Calculated properties

With r2SCAN+U and HSE06, we obtain for MgFeO(BO3) [Pnma] a frequency ω of the strongest infrared-active mode of 1158 cm^-1, an I$_{IR}$ of the strongest band of 1397 km/mol, a sum of IR intensities of 5941 km/mol and a highest longitudinal-optic (LO) polar mode frequency of 1469 cm^-1.

With r²SCAN, we obtain for Ba$_2$AsF$_7$ [C2/c] a frequency ω of the strongest infrared-active mode of 278 cm^-1, an I$_{IR}$ of the strongest band of 539 km/mol, a sum of IR intensities of 2961 km/mol and a highest longitudinal-optic (LO) polar mode frequency of 594 cm^-1.

Calculations on WMg$_2$CaN$_4$ [Pmn2$_1$] with r²SCAN yield a frequency ω of the strongest infrared-active mode of 746 cm^-1, an I$_{IR}$ of the strongest band of 1945 km/mol, a sum of IR intensities of 7741 km/mol and a highest longitudinal-optic (LO) polar mode frequency of 930 cm^-1.

With r2SCAN+U and HSE06, we obtain for VTaO$_4$ [P2/c] a frequency ω of the strongest infrared-active mode of 327 cm^-1, an I$_{IR}$ of the strongest band of 1419 km/mol, a sum of IR intensities of 8299 km/mol and a highest longitudinal-optic (LO) polar mode frequency of 851 cm^-1.

Calculations on BeZn$_3$Se$_4$ [I-42m] with r²SCAN yield a frequency ω of the strongest infrared-active mode of 449 cm^-1, an I$_{IR}$ of the strongest band of 805 km/mol, a sum of IR intensities of 2092 km/mol and a highest longitudinal-optic (LO) polar mode frequency of 487 cm^-1.

Calculations on IrSrF$_6$ [R-3] with r2SCAN and HSE06 yield a frequency ω of the strongest infrared-active mode of 542 cm^-1, an I$_{IR}$ of the strongest band of 931 km/mol, a sum of IR intensities of 1849 km/mol and a highest longitudinal-optic (LO) polar mode frequency of 635 cm^-1.

Calculations on In$_2$MnO$_4$ [Fd-3m] with r2SCAN+U and HSE06 yield a frequency ω of the strongest infrared-active mode of 359 cm^-1, an I$_{IR}$ of the strongest band of 3293 km/mol, a sum of IR intensities of 4167 km/mol and a highest longitudinal-optic (LO) polar mode frequency of 585 cm^-1.

With r²SCAN, we obtain for SrCF [C2/m] a frequency ω of the strongest infrared-active mode of 224 cm^-1, an I$_{IR}$ of the strongest band of 233 km/mol, a sum of IR intensities of 719 km/mol and a highest longitudinal-optic (LO) polar mode frequency of 374 cm^-1.

Calculations on thallium tetrachloroaurate (TlAuCl$_4$) [C2/c] with r2SCAN+rVV10 and r2SCAN yield a frequency ω of the strongest infrared-active mode of 348 cm^-1, an I$_{IR}$ of the strongest band of 105 km/mol, a sum of IR intensities of 355 km/mol and a highest longitudinal-optic (LO) polar mode frequency of 358 cm^-1.

Calculations on La10S19 [P42/n] with r²SCAN yield a frequency ω of the strongest infrared-active mode of 182 cm^-1, an I$_{IR}$ of the strongest band of 2697 km/mol, a sum of IR intensities of 13526 km/mol and a highest longitudinal-optic (LO) polar mode frequency of 410 cm^-1.

With r2SCAN+U and HSE06, we obtain for KCe(SO4)2·H2O [P21/c] a frequency ω of the strongest infrared-active mode of 1110 cm^-1, an I$_{IR}$ of the strongest band of 1347 km/mol, a sum of IR intensities of 10205 km/mol and a highest longitudinal-optic (LO) polar mode frequency of 3580 cm^-1.

Calculations on LuGaO3 [P63/mmc] with r²SCAN yield a frequency ω of the strongest infrared-active mode of 338 cm^-1, an I$_{IR}$ of the strongest band of 2151 km/mol, a sum of IR intensities of 3568 km/mol and a highest longitudinal-optic (LO) polar mode frequency of 701 cm^-1.

With r²SCAN, we obtain for huntite-type erbium aluminium borate a frequency ω of the strongest infrared-active mode of 1268 cm^-1, an I$_{IR}$ of the strongest band of 5380 km/mol, a sum of IR intensities of 17719 km/mol and a highest longitudinal-optic (LO) polar mode frequency of 1467 cm^-1.

Calculations on NiGeSe$_3$ [C2/m] with r2SCAN+rVV10 and r2SCAN yield a frequency ω of the strongest infrared-active mode of 262 cm^-1, an I$_{IR}$ of the strongest band of 182 km/mol, a sum of IR intensities of 392 km/mol and a highest longitudinal-optic (LO) polar mode frequency of 316 cm^-1.

With r2SCAN+U and HSE06, we obtain for MnNaAsO$_4$ [Pnma] a frequency ω of the strongest infrared-active mode of 754 cm^-1, an I$_{IR}$ of the strongest band of 542 km/mol, a sum of IR intensities of 3170 km/mol and a highest longitudinal-optic (LO) polar mode frequency of 894 cm^-1.

Calculations on AgBaBSe$_3$ [C2/m] with r2SCAN+rVV10 and r2SCAN yield a frequency ω of the strongest infrared-active mode of 737 cm^-1, an I$_{IR}$ of the strongest band of 817 km/mol, a sum of IR intensities of 1841 km/mol and a highest longitudinal-optic (LO) polar mode frequency of 766 cm^-1.

With r²SCAN, we obtain for NaNdTiO4 [P4/nmm] a frequency ω of the strongest infrared-active mode of 328 cm^-1, an I$_{IR}$ of the strongest band of 2514 km/mol, a sum of IR intensities of 7272 km/mol and a highest longitudinal-optic (LO) polar mode frequency of 913 cm^-1.

With r2SCAN+rVV10 and r2SCAN, we obtain for TaK$_7$As$_4$ [Pmn2$_1$] a frequency ω of the strongest infrared-active mode of 213 cm^-1, an I$_{IR}$ of the strongest band of 300 km/mol, a sum of IR intensities of 1791 km/mol and a highest longitudinal-optic (LO) polar mode frequency of 253 cm^-1.

With PBEsol+U, we obtain for copper(II) metavanadate (CuV$_2$O$_6$) [P-1] a frequency ω of the strongest infrared-active mode of 511 cm^-1, an I$_{IR}$ of the strongest band of 3399 km/mol, a sum of IR intensities of 10220 km/mol and a highest longitudinal-optic (LO) polar mode frequency of 1001 cm^-1.

Calculations on La2FeGeO6 [P-1] with r2SCAN+U and HSE06 yield a frequency ω of the strongest infrared-active mode of 369 cm^-1, an I$_{IR}$ of the strongest band of 1674 km/mol, a sum of IR intensities of 8637 km/mol and a highest longitudinal-optic (LO) polar mode frequency of 688 cm^-1.

Calculations on rhombohedral BaTiO3 [R3m] with r²SCAN yield a frequency ω of the strongest infrared-active mode of 243 cm^-1, an I$_{IR}$ of the strongest band of 4654 km/mol, a sum of IR intensities of 8028 km/mol and a highest longitudinal-optic (LO) polar mode frequency of 708 cm^-1.

With r2SCAN+rVV10 and r2SCAN, we obtain for KIn(C2O4)2·4H2O [I41/a] a frequency ω of the strongest infrared-active mode of 1631 cm^-1, an I$_{IR}$ of the strongest band of 2735 km/mol, a sum of IR intensities of 16554 km/mol and a highest longitudinal-optic (LO) polar mode frequency of 3671 cm^-1.

With r²SCAN, we obtain for lutetium tungstate (Lu$_2$W$_3$O$_{12}$) [C2/c] a frequency ω of the strongest infrared-active mode of 663 cm^-1, an I$_{IR}$ of the strongest band of 3206 km/mol, a sum of IR intensities of 13784 km/mol and a highest longitudinal-optic (LO) polar mode frequency of 971 cm^-1.

With r²SCAN, we obtain for BaO3 [Aea2] a frequency ω of the strongest infrared-active mode of 725 cm^-1, an I$_{IR}$ of the strongest band of 168 km/mol, a sum of IR intensities of 840 km/mol and a highest longitudinal-optic (LO) polar mode frequency of 916 cm^-1.